KTlBr$_4$ in P2$_1$2$_1$2$_1$, (1 0 1) surface
functional: r2SCAN+rVV10
specific surface energy: 0.17 J/m^2

TlCu$_3$Ti$_2$S$_5$ in Cmcm, (1 3 0) surface
functional: r²SCAN
specific surface energy: 0.39 J/m^2

dichromium phosphide in Pnma, (2 1 0) surface
functional: GGA-PBEsol
specific surface energy: 2.01 J/m^2

Cr$_2$Ru$_3$Al in P-3m1, (10-12) surface
functional: GGA-PBEsol
specific surface energy: 2.70 J/m^2

MoFe$_2$Ga$_4$ in I4/mmm, (1 1 0) surface
functional: r²SCAN
specific surface energy: 1.50 J/m^2

Ca$_2$CuNiN$_2$ in P4$_2$/mnm, (1 1 2) surface
functional: r²SCAN
specific surface energy: 1.23 J/m^2

Fe9Al13Ge2 in P2/m, (001) surface
functional: r²SCAN
specific surface energy: 1.38 J/m^2

FeIn$_2$AlO$_6$ in P-6m2, (11-20) surface
functional: r2SCAN+U
specific surface energy: 1.39 J/m^2

Ba$_3$La$_2$V$_5$O$_{15}$ in P4/mmm, (1 0 0) surface
functional: r²SCAN
specific surface energy: 1.23 J/m^2

ScW$_2$CoB$_3$ in Cmcm, (1 3 0) surface
functional: r²SCAN
specific surface energy: 2.78 J/m^2

Nb$_2$VTeSe$_8$ in P2$_1$/m, (0 0 1) surface
functional: r2SCAN+D4
specific surface energy: 0.24 J/m^2

Ga$_2$GeS in I-42d, (1 0 2) surface
functional: r2SCAN+rVV10
specific surface energy: 0.85 J/m^2

AgAlI$_4$ in I-4, (1 0 1) surface
functional: r²SCAN
specific surface energy: 0.13 J/m^2

Be$_2$SiSe$_4$ in I-4, (0 0 1) surface
functional: r2SCAN+rVV10
specific surface energy: 0.68 J/m^2

zinc thioaluminate in R32, (01-15) surface
functional: r²SCAN
specific surface energy: 0.31 J/m^2

sodium stannate in C2/c, (1 3 -3) surface
functional: r²SCAN
specific surface energy: 0.81 J/m^2

ordered Hg$_{0.5}$Cd$_{0.5}$O in P2$_1$/c, (1 0 -2) surface
functional: r2SCAN+rVV10
remark: perhaps lowered by a distortion
specific surface energy: 1.00 J/m^2

Ga2V5S8 in P1, (011) surface
functional: r²SCAN
specific surface energy: 0.56 J/m^2

palladium metaarsenate in P-31m, (10-10) surface
functional: r²SCAN
specific surface energy: 1.22 J/m^2

LiInAlSi$_2$N$_5$ in P2$_1$, (1 0 -1) surface
functional: r²SCAN
specific surface energy: 1.76 J/m^2

SrHoCuFeO$_5$ in P4mm, (1 0 2) surface
functional: r2SCAN+U
specific surface energy: 1.10 J/m^2

Hf$_3$Ni$_8$Zn$_5$ in Pm-3m, (2 1 0) surface, no spin
functional: GGA-PBEsol
specific surface energy: 2.12 J/m^2

Mg$_2$VRh$_5$B$_2$ in P4/mbm, (1 0 0) surface
functional: r²SCAN
specific surface energy: 2.15 J/m^2

AsCl5 in P4/nmm, (301) surface
functional: r2SCAN+rVV10
specific surface energy: 0.11 J/m^2

(1-10)-oriented Rb4KBaMg8Ga8(NO)F48·2H2O surface in #1
functional: r²SCAN
specific surface energy: 0.55 J/m^2

InCrO$_3$ in R3c, (11-20) surface
functional: r²SCAN
specific surface energy: 1.65 J/m^2

Sr$_2$O(O$_3$) in Cmcm, (1 1 1) surface
functional: r²SCAN
remark: perhaps lowered by a distortion
specific surface energy: 0.42 J/m^2

Cr$_5$B$_3$ in I4/mcm, (3 1 0) surface, no spin
functional: r²SCAN
specific surface energy: 3.86 J/m^2

ReTe$_2$Cl$_{12}$ in P-1, (1 1 0) surface
functional: r2SCAN+rVV10
specific surface energy: 0.21 J/m^2

NiAlBO4 in Pnma, orthorhombic, (112) slab
functional: r²SCAN
specific surface energy: 1.58 J/m^2

K3SnTe3 in C2/m, (11-1) surface
functional: r²SCAN
specific surface energy: 0.20 J/m^2

SnGeS3 in C2/m, (10-1) surface
functional: r2SCAN+rVV10
specific surface energy: 0.15 J/m^2